DFT results

formula & space group & system & method & energy of formation [eV] \\
\hline
Al2 As1 Ga2 N3 & P1 & neutral antisite aluminum on the arsenic sublattice (next to 1 Al and 3 Ga), 32-atom cell, chemical potentials of the pure elements & r²SCAN & 2.78 \\